DFT results

formula, system, method, remark, activation barrier relative to the adsorbed reactant [eV]
reaction Cu(hfac)(cod)* → Cu(hfac)* + cod* on Al-terminated θ-CuAl2(001) precovered with 3.8 C2H5 per nm², "1.83 nm² cell, cod: 1,5-cyclooctadiene, hfac: hexafluoroacetylacetonate", RPBE//rev-vdW-DF2, "the layer rearranges into a higher form than its reference, and a lower one may exist; an adsorbed state may be short-lived; it may split as it lands; the surface itself rearranges; further bonds break past the saddle; the reactant is unbound in this method, so this means little", 0.41
reaction MoO2(acac)2* → MoO2(CH3C(O)CC(CH3)O)(acac)* + H* on Mo(110) precovered with 24.0 B per nm², "1.75 nm² cell, acac: acetylacetonate", RPBE//rev-vdW-DF2, "a ligand has nearly left the adsorbed molecule; the barrier may be too high, as the path starts above the reactants' lowest state; the search may have missed a lower arrangement of the layer", 2.03